DFT results

Mn-Ir-Al compound MnIr2Al4 [Immm]
functional: r2SCAN
shear modulus: 95 GPa
Young's modulus: 240 GPa